{"compound": "an isolated pair of neutral Mn and Os atoms", "system": "lowest electronic state found, relative to the separate atoms", "method": "scalar-relativistic ωB97M-V", "remark": "not checked against measurements; lacks spin-orbit coupling, which matters here", "interaction potential at an internuclear distance of 1 Å [eV]": 132.2, "interaction potential at an internuclear distance of 1.1 Å [eV]": 77.71, "interaction potential at an internuclear distance of 1.2 Å [eV]": 45.04, "interaction potential at an internuclear distance of 1.3 Å [eV]": 25.67, "interaction potential at an internuclear distance of 1.4 Å [eV]": 14.43, "interaction potential at an internuclear distance of 1.5 Å [eV]": 8.091}